DFT results

When the (110) surface of TiRu2Ge in Fm-3m (4.3 Å film) is calculated with hybrid DFT (HSE06), the theoretical bandgap energy is 0.00 eV. When the (11$\bar{2}$0) face of Ti$_{2}$V$_{2}$CN$_{3}$ in No. 166 (7.4 Å slab) is calculated with hybrid DFT (HSE06), the theoretical bandgap energy is 0.00 eV. We ran hybrid DFT (HSE06) on the (001) surface of ZnO in Pnma (10.4 Å film) and found that its theoretical bandgap energy is 2.72 eV. Experiment gives bulk ZnO (P63mc) a band gap of 3.2 eV (300 K). When the (11$\bar{2}$0) face of VPd$_{2}$Au in No. 160 (8.3 Å slab) is calculated with hybrid DFT (HSE06), the theoretical bandgap energy is 0.00 eV. We ran HSE03 on the (010) face of GeSi$_{5}$ in No. 11 (5.8-Å-thick slab passivated with hydrogen) and found that its theoretical bandgap energy is 1.98 eV. We ran DFT (PBEsol) on Ta$_{5}$Mo$_{4}$Pt in No. 123 and found that its theoretical bandgap energy is 0.00 eV. We ran HSE12s on a two-dimensional (2D) nanosheet of monoclinic TiZrHfS6 in Cm, monoclinic (2 layers) (remark: doubtful: the run may have ended in a false, metastable or unconverged electronic or spin state) and found that its theoretical bandgap energy is 1.47 eV. When the (001) face of SnO$_{2}$ in No. 62 (5.6 Å slab) is calculated with MVS, the theoretical bandgap energy is 2.22 eV. In experiments on bulk SnO2 (P42/mnm), the band gap is 3.54 eV.